Calculated properties

Within r2SCAN meta-GGA, Mo substituting for V in ZrVF6 [I4/mmm] (1 in 4) is found to have a total spin magnetic moment of the cell of 1 μB and a largest local spin magnetic moment μ_spin of 2.182 μB.